DFT results

* WP in P-6m2, no. 187, (11-20) face, 9.6 Å film: DFT (PBEsol) ⟨dNN⟩ 2.421 angstrom, separation of the film's two opposite outermost atomic planes 8.469 angstrom, shortest nearest-neighbor distance 2.364 angstrom
* Co in Fm-3m, no. 225, (001) face, 14.0 Å film: DFT (PBEsol) ⟨dNN⟩ 2.418 angstrom, separation of the film's two opposite outermost atomic planes 11.99 angstrom, shortest nearest-neighbor distance 2.399 angstrom
* HfSnS2Se2 in Pm, no. 6, isolated sheet, 2 layers: PBE+D3(BJ) ⟨dNN⟩ 2.582 angstrom, geometric thickness (center to center of the outermost atoms) 9.100 angstrom, average interlayer distance d 6.003 angstrom
* wurtzite HgTe in P6_3mc, no. 186, (10-10) face, 16.0 Å film: DFT (PBEsol) ⟨dNN⟩ 2.783 angstrom, separation of the film's two opposite outermost atomic planes 13.76 angstrom, shortest nearest-neighbor distance 2.710 angstrom
* ScSbSeTe2 in R3m, no. 160, isolated sheet, 3 layers: PBE+D3(BJ) ⟨dNN⟩ 2.873 angstrom, geometric thickness (center to center of the outermost atoms) 26.59 angstrom, average interlayer distance d 9.829 angstrom
* HfZrO4 in Pmmn, (100) surface, 7.1 Å film: DFT (PBEsol) ⟨dNN⟩ 2.008 angstrom, separation of the film's two opposite outermost atomic planes 5.702 angstrom, shortest nearest-neighbor distance 1.987 angstrom
* vacancy-ordered double perovskite Rb2PdCl6 in Fm-3m, no. 225, (111) face, 5.7 Å film: DFT (r2SCAN) ⟨dNN⟩ 2.567 angstrom, separation of the film's two opposite outermost atomic planes 2.699 angstrom, shortest nearest-neighbor distance 2.334 angstrom
* Al in Fm-3m, no. 225, (110) face, 14.2 Å film: DFT (PBEsol) ⟨dNN⟩ 2.802 angstrom, separation of the film's two opposite outermost atomic planes 12.62 angstrom, shortest nearest-neighbor distance 2.789 angstrom